DFT results

When LaRh2PdB in P4/mmm is calculated with DFT-PBEsol, the DOS within ~0.4 eV of E_F is 0.214 states/eV per atom and the maximum zone-centre phonon frequency ω_max of the modelled cell is 603.1 1/cm.
We ran DFT-r2SCAN on GaAlPSb in Pmc21 and found that its direction-averaged hole mass m_h (harmonic mean) is 0.247 m_e.
We ran M06-SX on BiSb3P4Se4 in P1 (on the lattice of BiSb3P4S4) and found that its computed energy band gap is 1.2 eV.
We ran SevenNet-l3i5 (machine-learned potential) on Cu2MgSiO4 in C2/m and found that its bulk modulus B_0 is 143 GPa.
When SnGeSi3 in R3m is calculated with DFT-PBEsol, the minimum optical phonon frequency ω_min at the Γ point (imaginary modes negative) is 47.51 1/cm, the lattice thermal conductivity at room temperature, averaged over x, y and z is 28.41 W/m-K, the lattice thermal conductivity perpendicular to the c axis at room temperature is 34.51 W/m-K and the average lattice thermal conductivity of the isotopically pure crystal at room temperature is 31.79 W/m-K.
We ran PET-OMat-S (machine-learned potential) on Ni5SiAs in P4/mmm and found that its formation energy from the elements is -0.3 eV/atom.
We ran PET-OMAD-S (machine-learned potential) on Sc2HfN in Immm and found that its bulk modulus B_0 is 99 GPa.
We ran DFT-r2SCAN on Ni2In3 in P-3m1 (under uniaxial strain of +0.8% in the [11-20] direction) and found that its minimum optical phonon frequency ω_min at the Γ point (imaginary modes negative) is 111.2 1/cm.
When Cd6SnO8 in Fm-3m is calculated with DFT-r2SCAN, the electron effective mass is 0.19 m_e.
We ran DFT-r2SCAN on Co5Si in Cmmm (remark: doubtful) and found that its Hill-averaged shear modulus G_H is 68.69 GPa, its E_Hill is 183.1 GPa, its ν (Hill average) is 0.333, its polycrystalline longitudinal sound velocity is 5.784 km s⁻¹, its v_t (polycrystal) is 2.894 km s⁻¹ and its Debye temperature Θ_D from the average sound velocity is 436.0 K.
When Ag2ZnSiS2Se2 in Fmm2 is calculated with MACE-MPA-0 (machine-learned potential), the V/N is 23 Å³ per atom.
When InAl4GaN6 in Cm is calculated with r2SCAN+D3(BJ), the formation energy from the elements is -1.2 eV/atom.
We ran PET-OMAD-S (machine-learned potential) on rock-salt SnAs in Fm-3m (at 4 gigapascals) and found that its V/N is 22 Å³ per atom.
When CaMg3Si2 in Pn-3m is calculated with PET-OMAD-S (machine-learned potential), the lattice thermal conductivity at room temperature, averaged over x, y and z is 2.789 W/m-K and the average lattice thermal conductivity of the isotopically pure crystal at room temperature is 2.821 W/m-K.
When Sc3RuAg2 in P4/mmm (+1% uniaxial strain along [001]) is calculated with DFT-PBEsol, the DOS within ~0.2 eV of E_F is 0.708 states/eV per atom, the energy relative to the unstrained structure is 0.564 meV per atom and the uniaxial stress (tension positive) is 0.787 GPa.
When RbClF2 in R-3m is calculated with DFT (LDA), the electron effective mass is 1.34 m_e.